formula  symmetry  case  method  remark  result
monoclinic hafnia  -  hafnium vacancy, total magnetic moment 0 μB for q = -2 and 1 μB for q = -3, metastable configuration at q = -2  r²SCAN  one charge is never the lowest (negative U); one vibration describes it poorly; such values missed their lab check  effective phonon energy ħΩ in charge state -2, along the -2/-3 configuration coordinate 38 meV; Huang-Rhys parameter for charge state -3, from the relaxed geometry of charge state -2 160; effective phonon energy ħΩ in charge state -3, along the -2/-3 configuration coordinate 26 meV
HfSiO4  I41/amd  Al on Si's site, net spin 1 μB at charge 0 and 0 μB at charge -1  HSE  the same atoms are lower as another defect; such values missed their lab check  effective phonon energy ħΩ in charge state 0, along the 0/-1 configuration coordinate 28 meV; structural relaxation energy of the q = -1 state from the atomic positions of the q = 0 state 1.35 eV; Huang-Rhys parameter for charge state -1, from the relaxed geometry of charge state 0 34; effective phonon energy ħΩ in charge state -1, along the 0/-1 configuration coordinate 34 meV; luminescence band width at 0 K for capture of an electron by the defect with charge 0 0.60 eV